DFT results

HgScAu2Si2 (space group No. 187), (0001)-plane biaxial strain: +3% by HSE06 -> calculated VBM–CBM gap 0.00 eV
KAgTe (space group No. 194) by PBEsol -> volume 30.9 Å^3/atom
MnFe2Co3 (space group No. 123), (110)-plane biaxial strain: +1.2% by LDA -> net magnetic moment μ 2.32 μB/atom
Cs2K2Mg4Sb3As (space group No. 107) by r2SCAN -> ΔEf -0.75 eV/atom
HfMoWC2 (space group No. 160) by SevenNet-0 (machine-learned potential) -> Hill-averaged shear modulus GH 57.65 GPa, VRH Young's modulus 160.0 GPa, elastic stiffness coefficient c11 292.7 GPa, elastic stiffness coefficient c12 168.4 GPa, elastic stiffness coefficient c13 221.8 GPa, elastic stiffness coefficient c33 380.6 GPa
Cd4S3Te (space group Pm) by Stillinger-Weber (force field) -> B0 56 GPa
LaPdIn3 (space group I4mm) by PBEsol -> elastic stiffness coefficient c33 104.0 GPa, elastic stiffness coefficient c44 19.97 GPa, direction-averaged Drude plasma frequency 4.534 eV, unscreened plasma energy in the basal plane 4.679 eV, unscreened plasma frequency along c 4.228 eV, orientationally averaged ρλ figure of merit 15.61 10⁻¹⁶ Ω m²
NaBa4CuC2O10 (space group No. 121), at a pressure of 12 GPa by r2SCAN -> softest optical mode frequency at q = 0 (negative if unstable) 26.69 cm^-1, average high-frequency dielectric constant 3.675, orientationally averaged refractive index in the long-wavelength limit 1.917, birefringence (ne − no) -0.054